{"formula": "monoclinic Ca2SrSiO5", "sg": "P21/c", "xc": "DFT (r2SCAN)", "magnetic moment [μB/atom]": 0.00}
{"formula": "monoclinic SrNaSiTe3", "sg": "C2/m", "xc": "the study of doping limits (r2SCAN, against HSE06's band edges)", "depth of the n-type pinning level below the bottom of the conduction band [eV]": 1.19}